Simulation summary

| crystal | space group | case | measured | method | remark | CBM depth below vacuum [eV] |
|---|---|---|---|---|---|---|
| CdI2-type HfS2 | - | 2D form, 4-layer slab | - | HSE06@PBE | - | 4.86 |
| ordered CdS0.5Se0.5 | R3m | (11-20) slab, 6.4 Å thin film | - | WC | - | 4.25 |
| cubic diamond (C) | - | (110) slab, 6.3 Å slab, dangling bonds saturated with H | - | r2SCAN | - | 0.66 |
| PtS2 | P-3m1 | 2D form, 1L nanosheet | - | HSE03 | - | 4.43 |
| matlockite-type BaFCl | P4/nmm | (100) surface, 6.5 Å film | - | PBE0@PBE | - | 0.70 |
| SnGeSi | Cm | (010) slab, 8.3 Å slab, dangling bonds saturated with H | - | revPBE+D3(BJ) | - | 3.36 |
| trigonal Te | P3_121 | (0001) slab, 6.0 Å thin film | Te (P3121): electron affinity = 4.6 eV | PBE | - | 5.17 |
| ordered Sb2S0.5Se0.5Te2 | Cm | 2D form, 2-layer slab | - | LDA | doubtful | 5.25 |
| Sc2InN3 | Immm | (001) surface, 9.7 Å film | - | PBE | - | 3.03 |
| HfTe5 | - | S substitutional on Te (next to 2 Hf and 1 Te) in a sheet, 3.33% S-doped | - | PBE | doubtful: the k-points may have missed a band edge, or a crossing of bands | 4.34 |
| cubic AlN | F-43m | (110) slab, 9.3 Å thin film | AlN (wurtzite, P63mc): electron affinity = 1.9 eV (298 K) | HSE06@PBE | - | 2.64 |
| β-NaAlO2 | - | (010) slab, 10.6 Å thin film | - | PBEsol | - | 2.73 |
| ordered In0.5Al0.5As | P3m1 | (11-20) slab, 4.1 Å thin film | - | PBEsol | - | 3.70 |
| In4TeSeS2 | Cm | sheet, 1 layer | - | HSE06@PBE | doubtful | 3.91 |
| AlB3N4 | - | 2D form | - | r2SCAN | - | 1.17 |
| Sb2Se3 | Pnma | 2D form, 1L nanosheet | Sb2Se3 (Pnma): electron affinity = 4.15 eV | PBE+D3(BJ) | - | 4.36 |
| NaBiO2 | C2/c | (001) surface, 9.6 Å film | - | HSE06@PBE | - | 2.45 |
| tetragonal gamma-LiAlO2 | - | (001) slab, 4.7 Å thin film | - | LAK | - | 2.42 |
| Ga2TeSe | Cm | sheet, 1 layer | - | LDA | doubtful | 4.03 |
| SnSb2Te4 | R-3m | 2D form, 1L nanosheet | - | LDA | - | 4.53 |
| wurtzite AlP | - | (10-10) slab, 16.8 Å thin film | - | MS2 | - | 3.75 |
| HfS3 | P2_1/m | 2D form, 3-layer slab | - | LDA | - | 5.16 |
| HfSnS4 | Imma | (110) slab, 10.3 Å thin film | - | optB88-vdW | - | 5.29 |
| wurtzite MgTe | P63mc | (10-10) surface, 15.8 Å film | - | SCAN | - | 3.07 |